When a Ga atom (with a share of the trapped electrons; neighbours O at 1.88, 1.89 and 1.96 Å; nearest metal Ga at 2.39 Å; 1.73 Å from the defect) at an O vacancy with one H 3.7 Å away (charge -1; as H on metal; the missing O was bonded to 1 Ga and 3 Zn; the metals nearest to the vacant site are Ga at 1.3 Å, Ga at 1.7 Å, Zn at 2.3 Å, Zn at 3.3 Å and Zn at 3.4 Å) in amorphous mixed oxide of indium, gallium and zinc in the atomic proportions 1:3:6 is calculated with r²SCAN ΔSCF (remark: not checked against measurements; a learned potential made the glass; metals trap two of the electrons, and in HSE06 such forms are almost never as stable as charge +1; without the cell's charged background, about 0.2 eV higher per unit of positive charge), the Ga 2p core-level binding energy shift relative to the Ga average in the defect-free film is -0.13 eV.